Simulation summary

| formula | symmetry | case | functional | remark | result | observed |
|---|---|---|---|---|---|---|
| Ca₂Rh₃Zn(0001) slab | R-3m, No. 166 | - | RPBE | - | adsorption energy of O by RPBE -0.33 eV | - |
| Cd₃Se₂S | Cc, No. 9 | - | DFT-r2SCAN | - | calculated band gap 1.2 eV | - |
| Co4RuGa | C2/m | (11-2) surface | RPBE | relaxed again to a b axis 24% longer than its try's | adsorption energy of O by RPBE -0.17 eV | - |
| rutile TiO2 | P42/mnm | (110) surface | r²SCAN+U+rVV10 | - | surface energy 1.1 J/m2 | TiO2 (rutile, P42/mnm): mean surface energy 2.2 J/m² (surface enthalpy) |